First-principles data

r²SCAN+rVV10 gives a C atom (bonded to 2 F and 2 C; one of 4 alike) of intact adsorbed octafluorocyclobutane on clean (0001)-oriented α-Al$_{2}$O$_{3}$ surface (adsorbed at an areal density of 0.73/nm²) a C-F bond length (min) of 1.33 Å, a length of the longest carbon–fluorine bond of 1.34 Å, a C–C bond length of 1.57 Å and a vertical distance above the highest heavy atom of the adsorbate-free surface of 4.5 Å. r2SCAN gives O vacancy with added Cl near the amorphous SiO$_{2}$/amorphous InGaZnO$_{4}$ interface (0.3 Å from interface 1 on the amorphous SiO$_{2}$ side) (remark: one site in one model; a nearby site is lower; a lower state of another sort isn't counted; not checked against measurements) a binding energy E$_{b}$ referenced to an isolated Cl atom, positive for a bound state, for the Fermi level at the valence band maximum of amorphous InGaZnO$_{4}$ of 1.77 eV, a binding energy of Cl relative to a free Cl atom (positive if bound), Fermi level at midgap of amorphous InGaZnO$_{4}$ of 2.53 eV and a binding energy of Cl relative to a free Cl atom (positive if bound), Fermi level at the CBM of amorphous InGaZnO$_{4}$ of 3.28 eV. rev-vdW-DF2 predicts that the Ru(acetylacetonate)2 adsorbate on the Ru(0001) slab (acac: acetylacetonate) has a net charge of the adsorbed species by Bader analysis of -1.40 e, a work function change upon adsorption at one adsorbate per 1.59 nm² of -1.01 eV and a wavenumber of the stiffest harmonic adsorbate mode of 3041 cm-1. B2GP-PLYP-D3(BJ)//ωB97X-D3(BJ) gives the gas-phase dissociation TaHF3 → TaHF2 + F (remark: not checked against measurements; a ground state's spin is unsure) a dissociation energy at 0 K of 6.02 eV. r²SCAN + T-matrix and Boltzmann transport gives P on the O site in bixbyite In$_{2}$O$_{3}$ (q = +1, P relaxed off-site, no electron–phonon scattering, defect density 1e20 cm⁻³) (remark: this method missed its lab check on dopants that give free carriers; the defect's scattering is probably a little low) a κ$_{lat}$ at 300 K with the defect modeled as a pure force-constant perturbation of 10.3 W/m·K. r²SCAN with HSE06 band edges gives a substitutional Y impurity in Si-I (remark: not converged with the cell's size; a charge may not be stable; less sure for a partly filled d or f shell; this method missed its lab check) a transition level ε(0/+) measured from the VBM of 0.45 eV, a transition level ε(0/+) measured down from the CBM of 0.69 eV, a transition level ε(-/0) measured from the VBM of 0.66 eV and a transition level ε(-/0) measured down from the CBM of 0.48 eV. r²SCAN+rVV10 predicts that anatase TiO2 with 2 In for Ti and 1 O vacancy in 12 formula units (lowest arrangement found, stress-free) (remark: this method missed its lab check; the rutile cell can't hold a distortion that may lower it; these methods wrongly put other TiO2 phases below rutile) has a total energy referenced to the rutile polymorph of 22.4 meV per formula unit. r2SCAN gives Al vacancy in Cu3Al in Pmmn (with the a axis shorter than b) (remark: not checked against measurements; its lowest form is Cu vacancy plus Cu on Al's site) a pressure derivative of the migration enthalpy, ∂H$_{m}$/∂p, for hops along b of 2.8 Å3, an attempt frequency for hops along the b axis (Vineyard theory) of 5.1 THz and a magnitude of the imaginary frequency at the saddle point along b of 2.5 THz. one-shot HSE06 on r²SCAN+rVV10 orbitals and geometries predicts that a free-standing (011) slab of polar orthorhombic (Pca21) HfO$_{2}$ with 8 cation layers (polar axis: c, cell area: 37 Å², adsorbed H$_{2}$O: 4 per face, H⁺ moved from positive to negative face: 1) (remark: not checked against measurements) has a surface formation energy (mean of both faces, relative to the crystal and free H2O at 0 K) of -0.3 J m⁻², an energy with respect to the bulk monoclinic (P21/c) phase and isolated H$_{2}$O at 0 K of -6.0 meV per cation and a total energy of the corresponding bulk phase relative to the bulk m-phase (P21/c) of 71.9 meV per cation. r²SCAN+rVV10 gives the reaction N-H* + MoO2Cl2 → N-MoO2Cl* + HCl (first ligand exchange) on TiN(111), with a full layer of NH in the places of the next N (cell cross-section 0.93 nm² parallel to the surface) (remark: the path was followed in a higher electronic state) a ΔZPE_ads before reaction of -0.01 eV. r2SCAN predicts that an O atom (bonded to 1 In and 2 Ga; 2.07 Å from the defect) at interstitial H (charge +1; as a hydroxyl; nearest metals In at 2.6 Å, In at 2.7 Å, Ga at 2.9 Å, In at 3.0 Å and Ga at 3.1 Å) in amorphous In-Ga-Zn-O (In:Ga:Zn = 3:1:2) (remark: not checked against measurements; a learned potential made the glass; without the cell's charged background, about 0.2 eV higher per unit of positive charge; with the core hole its sign may differ) has an initial-state oxygen 1s core-electron binding energy minus its mean value in the film without defects of 0.85 eV and an initial-state contribution to the O 1s binding energy shift, referenced to the same atom with no defect present of 0.30 eV. B2GP-PLYP-D3(BJ)//ωB97X-D3(BJ) predicts that gaseous GeCl2(OMe2) (name: dichloro(dimethyl ether)germanium) (remark: not checked against measurements) has a vertical IP of 9.33 eV, an IP_ad of 8.60 eV, an adiabatic electron affinity (anion is a weakly bound complex of fragments) of 0.97 eV and an anion VDE (anion is a weakly bound complex of fragments) of 1.84 eV. r2SCAN predicts that layered hexagonal (held flat) AlN with Y on 16.7% of the cation sites (clamped to the wurtzite phase's (0001) plane at -1% biaxial strain, one quasi-random Al40Y8N48 cell) (remark: not checked against measurements) has an a lattice parameter of 3.196 Å and a cell length c of 4.795 Å. transition-state theory on r²SCAN+rVV10 gives the reaction PH3 → PH2* + H* on clean Si$_{0.5}$Ge$_{0.5}$(100)-p(2×2) with buckled dimers (1.22 nm² slab cell, gas phase at 10 Pa) (remark: this method missed its lab check on sticking probabilities; a lower path may exist; one random arrangement of the alloy) an Arrhenius activation energy referenced to the adsorbed state at 250 °C of 0.41 eV, a log10(ν / s⁻¹) of the reaction out of the adsorbed state at 250 °C of 12.5, a lg(k/s⁻¹) for the reaction starting from the adsorbed state, 250 °C of 8.6, a log10 of the rate constant of the reverse reaction in s⁻¹ at 250 °C of 4.3 and a base-10 logarithm of the per-site forward rate in s⁻¹ at 250 °C, assuming no reverse reaction of 4.6. HSE06 ΔSCF on r²SCAN geometries gives an In atom (with a share of the trapped electrons; neighbours O at 2.15, 2.21, 2.32, 2.44 and 2.62 Å; nearest metal Ga at 2.66 Å; 1.79 Å from the defect) at an O vacancy (charge 0; the missing O was bonded to 3 In and 1 Ga; nearest metals Ga at 1.5 Å, In at 1.8 Å, In at 2.4 Å, In at 3.3 Å and Ga at 3.3 Å) in amorphous In-Ga-O with In:Ga = 3:1 (remark: not checked against measurements; a learned potential made the glass) an In 3d binding energy relative to the average for indium in the defect-free film of -0.14 eV. ωB97X-D3(BJ) gives gaseous ScCl2(OiPr)⁻ (doublet, anion of: dichloro(isopropoxo)scandium) a zero point energy (ZPE) of 2.706 eV. HSE06 gives Al on Ga's site next to interstitial O in beta-Ga2O3 in C2/m (charge +1, spin 1/2, on the Ga site with 6 O at a mean 2.00 Å, about C1 symmetry, nucleus: O with 3 Ga at 1.79 to 1.92 Å, 3.55 Å from the atom with the most spin) a smallest-magnitude principal value of the ¹⁷O hyperfine tensor of 0.12 MHz, a ¹⁷O HFC principal value A$_{ii}$ (second largest in magnitude) of 0.20 MHz, a principal component of A(¹⁷O) with the largest absolute value of -7.60 MHz and a core contribution to the ¹⁷O Fermi contact term of 1.89 MHz. harmonic transition-state theory on r²SCAN+rVV10//rev-vdW-DF2 predicts that the reaction AlF* + H* → Al* + HF* on Al-terminated Al3Ti(110) (remark: the same calculation in rev-vdW-DF2 missed its lab check on barriers; a lower path, on which other bonds change too, may exist) has a log10 of the forward rate coefficient in s⁻¹ per surface site at 200 °C, for unit coverages of the reactants of -10.0, a log10 of the forward rate coefficient in s⁻¹ per surface site at 300 °C, for unit coverages of the reactants of -5.9, a log10 of the forward rate coefficient in s⁻¹ per surface site at 400 °C, for unit coverages of the reactants of -3.1 and a log₁₀(k_−1/s⁻¹), reverse step, per site with θ = 1 for each reacting adsorbate, T = 300 °C of 9.1. r2SCAN gives an O atom (bonded to 2 Ga and 1 Zn at 1.83 to 1.97 Å) in amorphous In-Ga-Zn-O (In:Ga:Zn = 1:4:1) (defect-free, melt-quenched sample 2) (remark: such values missed their lab check; a learned potential made the glass) a ¹⁷O C_Q of 5.45 MHz and an EFG asymmetry parameter η of 0.26. r²SCAN on HSE06 geometries predicts that the vacancy-P pair (Va$_\text{N}$–P$_\text{Si}$) in β-Si$_{3}$N$_{4}$ (charge +1, spin 1/2, on the N site with 3 Si at a mean 1.74 Å, about C1 symmetry, nucleus: N with 1 P at 1.68 Å and 2 Si at 1.76 to 1.77 Å, 1.68 Å from the atom with the most spin) (remark: this charge is never the stable one) has a ¹⁴N NQCC of -2.82 MHz and a spin-up minus spin-down electron count in the atom's Voronoi cell of 0.073 electrons. r2SCAN predicts that a HfO$_{2}$/SiO$_{2}$/Si(110) stack (interface 4, the lower (110) face of Si against SiO2) (remark: one small model of the interface; the same calculation in HSE06 missed its lab check) has a valence-band offset between Si and amorphous SiO$_{2}$, positive when the Si VBM is higher of 3.01 eV and a conduction band edge offset between Si and amorphous SiO$_{2}$ (positive when the Si edge is lower) of 2.59 eV. scalar-relativistic ωB97M-V predicts that an isolated neutral K–Ba atom pair (lowest-energy state found, zero impact parameter, as a function of c.m. collision energy) (remark: not checked against measurements) has a distance of closest approach r$_{0}$ at E = 1 eV of 2.988 Å, a distance of closest approach r$_{0}$ at E = 3 eV of 2.392 Å, a distance of closest approach r$_{0}$ at E = 10 eV of 1.937 Å, a distance of closest approach r$_{0}$ at E = 30 eV of 1.559 Å, a distance of closest approach r$_{0}$ at E = 100 eV of 1.183 Å and a distance of closest approach r$_{0}$ at E = 300 eV of 0.878 Å. rev-vdW-DF2 gives an ordered monolayer of the thiol C4H10S (R-SH → RS* + ½ H2, R = butyl) on bare Ir(111) (3.93 molecules per nm², 1 per cell) (remark: not checked against measurements; a thicker slab probably binds a little more strongly) a monolayer formation energy per molecule from the uncoated substrate and the vapor (negative values favorable) of -2.04 eV and an area-normalised energy of reaction between the uncoated substrate and the vapour (negative when exothermic) of -8.0 eV/nm². HSE06 + Boltzmann transport with a constant mean free path predicts that B2 RhAl (r²SCAN geometry) (remark: the same calculation in r2SCAN missed its lab check; the mean Hall coefficient's sign depends on the scattering that is assumed) has an ordinary R$_{H}$ at 295 K (low-field limit, negative if electron-like) of -2.28 ×10⁻¹⁰ m³/C. B2GP-PLYP-D3(BJ)//ωB97X-D3(BJ) gives the gas-phase dissociative electron attachment e⁻ + InF3(NHMe2) → InF2(NHMe2) + F⁻ (remark: not checked against measurements) a thermochemical threshold E$_{th}$(0 K) of 1.46 eV. RPBE//rev-vdW-DF2 predicts that the reaction CH2NH* → CHNH* + H* on Al/Co-terminated CoAl(110) has an activation barrier relative to the adsorbed reactant of 0.09 eV and a TS energy vs. gas-phase reactant of -1.02 eV. DD-PBE0 on HSE06 geometries predicts that a H interstitial in alpha-quartz SiO$_{2}$ (defect charge 0, electron spin 1/2, point symmetry ~C2) (remark: this charge is never the stable one) has a total hydrogen spin population of 0.84 electrons, a total oxygen spin population of 0.16 electrons and a total silicon spin population of 0.00 electrons. CCSD(T)//ωB97M-V predicts that the gas-phase reaction Ti(nPr)4 → TiH(nPr)3 + propene (remark: not checked against measurements; the saddle lies below the separated products) has an enthalpy of activation at 298 K (one step) of 106.9 kJ mol⁻¹. LAK on r²SCAN geometries gives a Zn atom (bonded to 5 O; 3.62 Å from the defect) at an O vacancy holding one H (charge +1; as H on metal; the missing O was bonded to 1 Ga and 2 Zn; nearest metals Ga at 1.8 Å, Zn at 1.9 Å, Zn at 2.3 Å, Zn at 2.6 Å and Ga at 3.3 Å) in amorphous In-Ga-Zn oxide (In:Ga:Zn = 1:3:6) (remark: such values missed their lab check; a learned potential made the glass) a ⁶⁷Zn quadrupole coupling constant (C_Q) of -3.0 MHz. r²SCAN+rVV10//rev-vdW-DF2 gives AlO on the (111) surface of molybdenum (remark: the same calculation in rev-vdW-DF2 missed its lab check) a reaction energy of formation from solid aluminum, gaseous H$_{2}$O and gaseous H$_{2}$ of -2.89 eV. scalar-relativistic Hartree-Fock predicts that an isolated neutral Ni–Re atom pair (lowest state found, E(AB) − E(A) − E(B)) (remark: not checked against measurements) has an E$_{int}$ at R = 0.35 Å of 7476.0 eV, an E$_{int}$ at R = 0.4 Å of 5035.0 eV, an E$_{int}$ at R = 0.45 Å of 3513.6 eV, an E$_{int}$ at R = 0.5 Å of 2519.3 eV, an E$_{int}$ at R = 0.6 Å of 1348.2 eV and an E$_{int}$ at R = 0.7 Å of 728.4 eV. rev-vdW-DF2 with HSE06 band edges gives Sr on the In site in zincblende InP in F-43m, cubic (atoms exchanged with reservoirs of the pure elements) (remark: not checked against measurements) a defect formation enthalpy with the Fermi energy at midgap of 0.18 eV and a ground-state defect charge for E$_{F}$ − E$_{V}$ = E$_{g}$/2 of -1 e.